Calculated properties

Q: What does r2SCAN+U shifted to the HSE06 gap give for Ca2TiVO6 (space group C2/m)?
A: The refractive index at 589 nm (at 38° from b) is 2.35, the refractive index at 589 nm (at 44° from c) is 2.37 and the refractive index at 589 nm (at 12° from a) is 2.43.

Q: What does r2SCAN+rVV10 shifted to the HSE06 gap give for Ca2GeSe4 (space group #62)?
A: The refractive index at 589 nm (along a) is 2.39, the refractive index at 589 nm (along b) is 2.36 and the refractive index at 589 nm (along c) is 2.48.

Q: What does r2SCAN+U+rVV10 shifted to the HSE06 gap give for Tl3MnCl5 (space group #140)?
A: The refractive index at 589 nm (across c) is 2.14 and the refractive index at 589 nm (along c) is 2.08.

Task: estimate the r2SCAN shifted to the HSE06 gap result for CsRbMgPb (space group #40).
Answer: refractive index at 589 nm (along a) 2.91, refractive index at 589 nm (along b) 2.45 and refractive index at 589 nm (along c) 2.00

Q: What does r2SCAN+rVV10 shifted to the HSE06 gap give for Rb3Mg2Br7 (space group #65)?
A: The refractive index at 589 nm (along a) is 1.79, the refractive index at 589 nm (along b) is 1.79 and the refractive index at 589 nm (along c) is 1.80.

Task: estimate the r2SCAN shifted to the HSE06 gap + SOC result for PH4I (space group #129).
Answer: refractive index at 589 nm (across c) 2.10 and refractive index at 589 nm (along c) 2.14

Q: What does r2SCAN shifted to the HSE06 gap give for BaCa2Ge3O9 (space group #2)?
A: The refractive index at 589 nm (at 26° from b) is 1.76, the refractive index at 589 nm (at 8° from c) is 1.77 and the refractive index at 589 nm (at 20° from a) is 1.79.

Q: What does r2SCAN+rVV10 shifted to the HSE06 gap give for Cs4RbNaSb2 (space group #187)?
A: The refractive index at 589 nm (across c) is 3.15 and the refractive index at 589 nm (along c) is 3.22.

Task: estimate the r2SCAN+U shifted to the HSE06 gap result for RbV2MoO8 (space group #2).
Answer: refractive index at 589 nm (at 55° from a) 1.94, refractive index at 589 nm (at 32° from c) 2.31 and refractive index at 589 nm (at 40° from b) 2.32

Task: estimate the r2SCAN+rVV10 shifted to the HSE06 gap result for AgAuSe (space group #9).
Answer: refractive index at 589 nm (nearly perpendicular to the bc plane) 3.33, refractive index at 589 nm (at 7° from c) 3.45 and refractive index at 589 nm (along b) 3.78

Task: estimate the r2SCAN shifted to the HSE06 gap result for Na3Ta2NbN6 (space group #12).
Answer: refractive index at 589 nm (perpendicular to the ab plane) 2.50, refractive index at 589 nm (along b) 3.40 and refractive index at 589 nm (along a) 3.40

Q: What does r2SCAN+U shifted to the HSE06 gap give for V2O3F3 (space group #1)?
A: The refractive index at 589 nm (at 58° from b) is 2.01, the refractive index at 589 nm (at 56° from c) is 2.14 and the refractive index at 589 nm (at 34° from c) is 2.23.

Task: estimate the r2SCAN+rVV10 shifted to the HSE06 gap result for C6HF3N4 (space group P212121).
Answer: refractive index at 589 nm (along a) 1.76, refractive index at 589 nm (along b) 1.68 and refractive index at 589 nm (along c) 1.79

Q: What does r2SCAN+rVV10 shifted to the HSE06 gap give for AgCuBr6 (space group P-1)?
A: The refractive index at 589 nm (at 24° from b) is 0.76, the refractive index at 589 nm (at 51° from c) is 1.97 and the refractive index at 589 nm (at 37° from a) is 2.59.

Q: What does r2SCAN shifted to the HSE06 gap give for Ag3SnP7 (space group P21/m)?
A: The refractive index at 589 nm (at 50° from c) is 4.25, the refractive index at 589 nm (at 32° from a) is 4.89 and the refractive index at 589 nm (along b) is 5.69.

Q: What does r2SCAN shifted to the HSE06 gap give for RbK3(SeO4)2 (space group #164)?
A: The refractive index at 589 nm (across c) is 1.58 and the refractive index at 589 nm (along c) is 1.60.

Q: What does r2SCAN+rVV10 shifted to the HSE06 gap give for KTlSr2Cl6 (space group #146)?
A: The refractive index at 589 nm (across c) is 1.71 and the refractive index at 589 nm (along c) is 1.69.

Q: What does r2SCAN shifted to the HSE06 gap give for La2MnO2Se2 (space group #115)?
A: The refractive index at 589 nm (across c) is 2.50 and the refractive index at 589 nm (along c) is 2.39.

Q: What does r2SCAN shifted to the HSE06 gap give for Cs4KPu3O12 (space group Immm)?
A: The refractive index at 589 nm (along a) is 2.31, the refractive index at 589 nm (along b) is 2.65 and the refractive index at 589 nm (along c) is 2.18.

Task: estimate the r2SCAN shifted to the HSE06 gap + SOC result for Cs2Zr7CI18 (space group #148).
Answer: refractive index at 589 nm (across c) 2.84 and refractive index at 589 nm (along c) 2.79

Q: What does r2SCAN+U shifted to the HSE06 gap give for Ra2FeNpO6 (space group I4/mmm)?
A: The refractive index at 589 nm (across c) is 2.40 and the refractive index at 589 nm (along c) is 2.31.

Q: What does r2SCAN shifted to the HSE06 gap give for monoclinic CsHSO4?
A: The refractive index at 589 nm (along b) is 1.53, the refractive index at 589 nm (at 9° from a) is 1.54 and the refractive index at 589 nm (nearly perpendicular to the ab plane) is 1.58.

Q: What does r2SCAN shifted to the HSE06 gap + SOC give for Cs3Tl(SO4)2 (space group #164)?
A: The refractive index at 589 nm (across c) is 1.68 and the refractive index at 589 nm (along c) is 1.69.

Task: estimate the r2SCAN+U shifted to the HSE06 gap result for BaCaCrF7 (space group #13).
Answer: refractive index at 589 nm (nearly perpendicular to the bc plane) 1.53, refractive index at 589 nm (along b) 1.53 and refractive index at 589 nm (at 10° from c) 1.55

Q: What does r2SCAN shifted to the HSE06 gap give for La4Ti5Te3O24 (space group #1)?
A: The refractive index at 589 nm (at 33° from b) is 2.07, the refractive index at 589 nm (at 33° from a) is 2.18 and the refractive index at 589 nm (nearly perpendicular to the ab plane) is 2.20.

Task: estimate the r2SCAN shifted to the HSE06 gap result for NaBa4F10 (space group C2/m).
Answer: refractive index at 589 nm (at 19° from c) 1.47, refractive index at 589 nm (along b) 1.48 and refractive index at 589 nm (at 12° from a) 1.58

Q: What does r2SCAN+rVV10 shifted to the HSE06 gap give for MnSbO2At (space group #11)?
A: The refractive index at 589 nm (along b) is 2.49, the refractive index at 589 nm (at 20° from a) is 2.61 and the refractive index at 589 nm (at 18° from c) is 2.76.

Q: What does r2SCAN shifted to the HSE06 gap give for RaBiO3 (space group C2/m)?
A: The refractive index at 589 nm (at 6° from c) is 1.47, the refractive index at 589 nm (along b) is 1.51 and the refractive index at 589 nm (nearly perpendicular to the bc plane) is 1.49.

Q: What does r2SCAN shifted to the HSE06 gap give for LiCuTe (space group #129)?
A: The refractive index at 589 nm (across c) is 3.31 and the refractive index at 589 nm (along c) is 3.27.

Task: estimate the r2SCAN+rVV10 shifted to the HSE06 gap result for C20H32Cl2CuN4O12 (space group #2).
Answer: refractive index at 589 nm (at 3° from a) 1.55, refractive index at 589 nm (at 31° from c) 1.78 and refractive index at 589 nm (at 23° from b) 2.42

Q: What does r2SCAN+rVV10 shifted to the HSE06 gap give for Sn2GeTe3 (space group Pm)?
A: The refractive index at 589 nm (along b) is 4.50, the refractive index at 589 nm (at 42° from a) is 4.44 and the refractive index at 589 nm (at 40° from c) is 5.20.

Task: estimate the r2SCAN+rVV10 shifted to the HSE06 gap result for MnTi2S6 (space group #164).
Answer: refractive index at 589 nm (across c) 5.09 and refractive index at 589 nm (along c) 3.69